TASK predicts that O_i near the interfaces of the HfO$_2$/SiO$_2$/Si(110) stack (4.1 Å into the amorphous HfO2 from interface 3, the second interface of SiO2 with HfO2, bonded to 2 Hf + 1 O at charge 0, bonded to 3 Hf at charge -2) (remark: one site in one model; one charge is only metastable; the defect moves or rebonds away from this site; its depth differs with its charge; the same calculation in HSE06 missed its lab check) has a (0/-2) charge transition level above the Si VBM of -1.94 eV.